Computed values

NiGaSb (F-43m); r²SCAN; magnetic moment per atom: 0.00 Bohr magnetons per atom
YNi (Cmcm); r²SCAN; rms electron velocity at the Fermi level: 4.44 10⁵ m/s; plasma frequency along the a axis: 4.39 eV; Drude plasma frequency for E ∥ b: 3.24 eV; plasma frequency along the c axis: 5.22 eV
Co$_{2}$Ni$_{2}$Zn (I4/mmm); r²SCAN; theoretical E$_{gap}$: 0.00 eV
InAlS2 (C2/c); HSE; theoretical E$_{gap}$: 2.16 eV